Simulation summary

ordered Mg0.2Cd0.8S0.6Se0.4 (Cm, #8) by HISS+SOC => calculated largest eigenvalue gap in the neighborhood of the Fermi level 2.530 eV, calculated electronic gap between occupied and empty levels 2.530 eV
ordered Mg2.5Zn0.5Ag (Pbam, #55), neutral V_Ag, 32-atom cell by GGA-PBEsol => mean density of states in a window of roughly ±0.4 eV centred on EF 0.301 states/eV per atom
InAl2P2As (I-4m2, #119) by SevenNet-l3i5 (machine-learned potential) (remark: without LO-TO splitting) => ω_max(Γ) 390 cm^-1
Mg5Ag6Al (C2/m, #12), neutral Al_Ag (next to 6 Ag, 1 Al and 7 Mg), 24-atom cell, from the pure elements by GGA-PBEsol => energy of formation 0.77 eV
Ta2Mo (P-3m1, #164), neutral V_Mo, 36-atom cell, Ta-rich by GGA-PBEsol => energy of formation 3.36 eV
TiMo2Al8 (Cm, #8), Ta_Ti, 1 in 5 by GGA-PBEsol => substitution energy 0.29 eV
bcc gold, Rh_Au, 1 in 32 by HSE => substitution energy 0.61 eV
CaLaCd2 (Fm-3m, #225) by r²SCAN => a-axis length 7.750 Å